Computed values

Task: estimate the r²SCAN result for monoclinic CaSnZn in C2/m.
Answer: density 5.180 g/cm³, mean distance to the nearest neighbour 2.826 Å, lattice constant a 10.96 Å, lattice constant b 4.615 Å, lattice constant c 7.541 Å and β of the conventional cell 131.1 °

Task: estimate the HSE06 result for trigonal Cd₃HgMn₂Te₆ in P3m1 (remark: not the ground state).
Answer: density 5.672 g/cm³, mean distance to the nearest neighbour 2.804 Å, lattice constant a 4.611 Å, lattice constant c 22.47 Å and mean distance from the Mn site to its 4 nearest neighbours 2.786 Å